Simulation summary

Compound; Symmetry; System; Theory; Remark; Result
SeP2O6F2; P-3; -; LDA; -; calculated direct band gap 3.900 eV
MnCoPtNi; Pmmm; +1.5% biaxial strain in the (001) plane; optB86b-vdW; -; "electronic DOS in a window of about ±0.2 eV centered on the Fermi energy 1.222 states/eV per atom; ⟨vF⟩ 2.526 10⁵ m/s; degree of spin polarisation around EF 23.00 %; maximum local spin moment 2.954 μ_B; E_strain 5.100 meV/atom; average in-plane stress (tensile positive) 4.359 GPa"
Mn4Cs2Se3S; Amm2, #38; -; PBEsol; not the ground state; "electronic DOS in a window of about ±0.2 eV centered on the Fermi energy 0.621 states/eV per atom; degree of spin polarisation around EF 14.17 %; GH 37.41 GPa; E_Hill 93.50 GPa; maximum local spin moment 1.403 μ_B; Poisson's ratio νH in the Hill approximation 0.250"
thallium copper oxide (TlCu3O2); P2, #3; -; PBEsol; -; heat of formation -0.40 eV per atom